DFT results

compound	space group	method	result
MgHf3N4	Pm-3m	the Boltzmann equation for a metal (r²SCAN, scaled by Ziman's formula, with PBEsol's spin-orbit correction)	phonon-limited electrical resistivity at 77 K from the Ziman formula 2.01 μΩ·cm
(120)-oriented iron oxyfluoride surface	P4$_{2}$/m	r²SCAN+U	specific surface energy 0.6 J/m²